optPBE-vdW run on Cu2In3Bi2 (C2/m) finished: calculated bandgap energy = 0.00 eV
HSE06 hybrid DFT run on RuCuC5N6O (#107) finished: maximum local spin moment = 0.771 Bohr magnetons, median photon energy hν for optical transitions = 9.316 eV